Computed values

| formula | case | method | remark | isotropic ⁶⁷Zn hyperfine coupling (mean over 7 sites where that is Zn) [MHz] | isotropic ⁶⁷Zn hyperfine coupling (lowest of 7 sites where that is Zn) [MHz] | isotropic ⁶⁷Zn hyperfine coupling (highest of 7 sites where that is Zn) [MHz] | scatter (1σ) of the isotropic ⁶⁷Zn hyperfine coupling (over 7 sites where that is Zn) [MHz] |
|---|---|---|---|---|---|---|---|
| low-density amorphous structure of InGaZnO4 at 4.75 grams per cubic centimetre | metal with the most spin at interstitial H (charge 0; with a neutral H atom or a hole on O) | HSE06 on r²SCAN geometries | a learned potential made the glass; the isotropic part lacks core polarization; such forms are almost never the stable ones; some sites aren't minima in HSE06; most sites ionize in HSE06 | -53.0 | -92.0 | 15.0 | 40 |